{"formula": "cubic SnS2", "sg": "Fd-3m, #227", "xc": "PBEsol", "atomic volume [Å³/atom]": 23}
{"formula": "monoclinic Ga2AlMn6B6", "sg": "C2/m, #12", "xc": "PBEsol", "formation energy from the elements [eV/atom]": -0.4}
{"formula": "Sr2Zr3O8", "sg": "C2/m", "xc": "MACE-MPA-0+D3(BJ) (machine-learned potential)", "Hill shear modulus [GPa]": 36.64, "isotropic Young's modulus in the Voigt–Reuss–Hill (VRH) scheme [GPa]": 98.22, "isotropic Poisson ratio (VRH)": 0.340, "polycrystalline P-wave velocity [km/s]": 5.658, "aggregate shear-wave velocity VS [km/s]": 2.784, "θD from elastic constants [K]": 372.6}
{"formula": "orthorhombic CoUGe(010) surface", "sg": "Pnma, #62", "case": "4.3 Å film", "xc": "PBEsol+SOC", "surface energy per unit area [J m⁻²]": 1.5}
{"formula": "Sr3Au2In7", "sg": "C2/m", "case": "Sn substituting for In (7-fold site), 1 in 21", "xc": "PET-OMat-S (machine-learned potential)", "substitutional energy [eV]": 0.0}
{"formula": "rhombohedral BiSc6O12(11-20) surface", "sg": "R-3, #148", "case": "9.4 Å film", "xc": "r2SCAN", "surface energy per unit area [J m⁻²]": 1.3}
{"formula": "tetragonal InMgCa(100) surface", "sg": "P4/nmm, #129", "case": "4.4 Å film", "xc": "HSE06", "work function Φ [eV]": 3.3}
{"formula": "Zr2S3Te", "sg": "C2/m", "case": "Sb substituting for S (site 2 of 3), 1 in 18", "xc": "r²SCAN+D3(BJ)", "substitutional energy [eV]": 3.1}
{"formula": "ScAg2GaS4", "sg": "I-4", "case": "neutral Sc vacancy, 32-atom cell", "xc": "HSE06", "theoretical widest DOS gap near the Fermi level EF [eV]": 2.496, "theoretical gap between the highest occupied and lowest unoccupied levels [eV]": 0.000}
{"formula": "monoclinic WO3", "sg": "P21/c, #14", "case": "Y-for-W substitution (site 2 of 2), 1 in 8", "xc": "DSH", "remark": "doubtful", "theoretical widest DOS gap near the Fermi level EF [eV]": 2.919, "measured": "undoped WO3 (P21/c): band gap = 2.7 eV"}
{"formula": "tetragonal NaCsPo(100) surface", "sg": "P4/nmm, #129", "case": "13.4 Å film", "xc": "r2SCAN", "ionization potential (IP) [eV]": 3.9}
{"formula": "tetragonal Pt3MnLa2As4", "sg": "P-4m2, #115", "case": "neutral As vacancy (site 2 of 3), 30-atom cell, from the pure elements", "xc": "PET-OMat-S (machine-learned potential)", "remark": "not the ground state", "ΔEf [eV]": 0.6}